V2Mg2O7 in C2/c by DFT (r2SCAN) => m*_DOS (electrons) 7.7 m0, effective density of states for electrons at room temperature 5.4e+20 cm⁻³, gap to the next-higher conduction band 0.02 eV, hole effective mass mp* 7.9 m0, mh* (DOS) 6.8 m0, effective valence band density of states (300 K) 4.4e+20 cm⁻³
InBiSrBaO6 in P42/nnm by DFT (r2SCAN) => enthalpy of formation -2.1 eV/atom
Ga6Ru5Sc in Immm by DFT (r2SCAN) => closest Ru–Ga contact distance 2.54 Å, closest Sc–Ga contact distance 2.75 Å
Ag3YCa2 in Cmmm by DFT (r2SCAN) => n(Y 4d) per atom summed over filled states 2.3, normalized first moment of the occupied Y 4d projected density of states about EF -1.69 eV, n(Ag 4d) per atom summed over filled states 9.8, normalized first moment of the occupied Ag 4d projected density of states about EF -5.07 eV
BaSr5Ag6 in Cmmm by DFT (r2SCAN) => closest Sr–Ag contact distance 3.32 Å, closest Ba–Ag contact distance 3.45 Å
NbCu3SeS3 in R3m by hybrid DFT (HSE06) => theoretical direct gap Eg^dir 3.00 eV, theoretical band gap with SOC 2.46 eV
GeSb in C2/m by r2SCAN+rVV10 => effective mass of holes in the b direction 0.14 m0, effective hole mass mh along the reciprocal axis a* 0.26 m0, hole mass parallel to the c-axis 0.52 m0
In3RhMgY in Pmma by DFT (r2SCAN) => density of states at the Fermi level 0.32 per eV per atom
MgIn12Ga6 in R-3 by DFT (r2SCAN) => enthalpy of formation 0.1 eV/atom
GaIn2Sr3Ba3 in P-62m by DFT (r2SCAN) => average QTAIM charge of Ba 0.90 e, average QTAIM charge of Sr 1.22 e, average QTAIM charge of In -2.13 e, average QTAIM charge of Ga -2.12 e
AlVO4-type AlPO4 in P-1 by DFT (r2SCAN) => hole effective mass at 21° from [1−11] 7.2 m0, m* of holes at 12° from the normal to (100) 11 m0, hole effective mass at 18° from [011] 16 m0
Na2CoCl4 in Pnma by r2SCAN+U => closest Co–Cl contact distance 2.27 Å, closest Na–Cl contact distance 2.76 Å
MnNa2Se2 in Ibam by r2SCAN+rVV10 => electron effective mass along [100] 0.38 m0, c-axis electron effective mass 0.56 m0, electron effective mass me* along the b direction 0.83 m0
In5Rh2Ba in Immm by DFT (r2SCAN) => colour parameter L* 81, colour parameter a* -2, b* coordinate in CIELAB colour space 15, C* value in CIELAB color space 15
RhRu3 in P63/mmc by DFT (r2SCAN) => unscreened free-electron (Drude) plasma energy 7.59 eV, smallest eigenvalue of the unscreened plasma frequency tensor 7.31 eV, energy of the lowest-lying plasmon 10.41 eV, localized surface plasmon resonance quality factor −ε1/ε2 at 633 nm 0.00, solar absorptance of an opaque sample 26 %, visible transmittance T_vis at a film thickness of 10 nm 6 %
Mn2Sc5C7 in Cmmm by DFT (r2SCAN) => minimum C–C interatomic distance 1.34 Å, closest Mn–C contact distance 1.96 Å, closest Sc–C contact distance 2.17 Å